First-principles data

When Mo3Nb in #225 is calculated with MACE-MPA-0 (machine-learned potential), the Hill-averaged shear modulus GH is 101.9 GPa, the Hill-averaged Young's modulus is 274.6 GPa, the elastic stiffness constant C11 is 531.1 GPa, the elastic stiffness constant C12 is 182.3 GPa, the elastic stiffness constant C44 is 70.05 GPa and the Hill-averaged Poisson ratio is 0.347.
When PdLaCa in #63 is calculated with SevenNet-l3i5 (machine-learned potential), the Hill-averaged shear modulus GH is 9.43 GPa, the Hill-averaged Young's modulus is 25.90 GPa, the Hill-averaged Poisson ratio is 0.374, the longitudinal wave velocity of the polycrystalline aggregate is 3.038 km/s, the transverse sound velocity vt of the polycrystalline aggregate is 1.364 km/s and the elastic-constant Debye temperature TD is 145.5 K.
We ran PET-OMat-S+D3(BJ) (machine-learned potential) on CdCs2Cl2Br2 in #139 and found that its Hill-averaged shear modulus GH is 6.18 GPa, its Hill-averaged Young's modulus is 16.63 GPa, its elastic stiffness constant C11 is 34.31 GPa, its elastic stiffness constant C12 is 10.36 GPa, its elastic stiffness constant C13 is 10.01 GPa and its elastic stiffness constant C33 is 32.78 GPa.
We ran DFT (LDA) on VY2AsO8 in #119 and found that its Hill-averaged shear modulus GH is 56.17 GPa, its Hill-averaged Young's modulus is 149.9 GPa, its highest Γ-point phonon frequency of the simulation cell is 917.4 cm⁻¹, its E_mix (ref. YVO4 and YAsO4, both I41/amd) is -0.257 meV atom⁻¹, its Hill-averaged Poisson ratio is 0.334 and its longitudinal wave velocity of the polycrystalline aggregate is 6.951 km/s.
We ran MACE-MPA-0 (machine-learned potential) on AgIr2Ru3 in #156 and found that its Hill-averaged shear modulus GH is 128.2 GPa, its Hill-averaged Young's modulus is 330.8 GPa, its elastic stiffness constant C11 is 546.5 GPa, its elastic stiffness constant C12 is 198.0 GPa, its elastic stiffness constant C13 is 127.2 GPa and its elastic stiffness constant C33 is 407.6 GPa.
When GaInAs2O8 in #71 is calculated with MACE-MPA-0 (machine-learned potential), the Hill-averaged shear modulus GH is 87.00 GPa, the Hill-averaged Young's modulus is 223.0 GPa, the highest Γ-point phonon frequency of the simulation cell is 749.0 cm⁻¹, the E_mix (ref. GaAsO4 and InAsO4, both Cmmm) is 18.70 meV atom⁻¹, the Hill-averaged Poisson ratio is 0.282 and the longitudinal wave velocity of the polycrystalline aggregate is 6.969 km/s.
When In3Cu2Sc in #191 is calculated with PET-OMat-S (machine-learned potential), the Hill-averaged shear modulus GH is 29.14 GPa, the Hill-averaged Young's modulus is 77.11 GPa, the elastic stiffness constant C11 is 102.8 GPa, the elastic stiffness constant C12 is 55.28 GPa, the elastic stiffness constant C13 is 47.73 GPa and the elastic stiffness constant C33 is 154.8 GPa.
When TaAlSrBaO6 in #216 is calculated with PET-OMAD-S (machine-learned potential), the Hill-averaged shear modulus GH is 104.0 GPa, the Hill-averaged Young's modulus is 259.6 GPa, the highest Γ-point phonon frequency of the simulation cell is 806.4 cm⁻¹, the Hill-averaged Poisson ratio is 0.249, the longitudinal wave velocity of the polycrystalline aggregate is 6.560 km/s and the transverse sound velocity vt of the polycrystalline aggregate is 3.794 km/s.
We ran PET-OMat-S (machine-learned potential) on calcium thioaluminate in #66 and found that its Hill-averaged shear modulus GH is 21.95 GPa, its Hill-averaged Young's modulus is 55.43 GPa, its Hill-averaged Poisson ratio is 0.263, its longitudinal wave velocity of the polycrystalline aggregate is 5.377 km/s, its transverse sound velocity vt of the polycrystalline aggregate is 3.051 km/s and its elastic-constant Debye temperature TD is 358.5 K.
When MgYPtGe2 in I-4m2 is calculated with PET-OMat-S (machine-learned potential), the Hill-averaged shear modulus GH is 41.79 GPa, the Hill-averaged Young's modulus is 109.5 GPa, the elastic stiffness constant C11 is 144.6 GPa, the elastic stiffness constant C12 is 62.94 GPa, the elastic stiffness constant C13 is 74.05 GPa and the elastic stiffness constant C33 is 154.2 GPa.
When Sn2Sc in #63 is calculated with PET-OMAD-S (machine-learned potential), the Hill-averaged shear modulus GH is 38.58 GPa, the Hill-averaged Young's modulus is 97.23 GPa, the Hill-averaged Poisson ratio is 0.260, the longitudinal wave velocity of the polycrystalline aggregate is 4.158 km/s, the transverse sound velocity vt of the polycrystalline aggregate is 2.368 km/s and the elastic-constant Debye temperature TD is 276.7 K.
We ran MACE-MPA-0 (machine-learned potential) on TlIn3P2Bi2 in #5 and found that its Hill-averaged shear modulus GH is 13.96 GPa, its Hill-averaged Young's modulus is 37.60 GPa, its highest Γ-point phonon frequency of the simulation cell is 281.1 cm⁻¹, its E_mix (ref. In2PBi and Tl2PBi, both I-42d) is -8.182 meV atom⁻¹, its Hill-averaged Poisson ratio is 0.347 and its longitudinal wave velocity of the polycrystalline aggregate is 3.026 km/s.